Zn(C2H5)2 + (CH3)2NNH2 → Zn(CH3N(CH3)NH)(C2H5) + C2H6 (protonolysis, gas phase) by ωB97X-D3(BJ) → activation entropy at 298 K and 1 bar (from separated reactants, singlet path) -174.5 J/(mol K), zero-point contribution to the activation enthalpy (from separated reactants, singlet path) -10.8 kJ/mol
AlH(CH3)2 + HCl → AlH(CH3)Cl + CH4 (gas-phase protonolysis) by ωB97X-D3(BJ) → activation entropy at 298 K and 1 bar (from separated reactants, singlet path) -140.3 J/(mol K), zero-point contribution to the activation enthalpy (from separated reactants, singlet path) 3.5 kJ/mol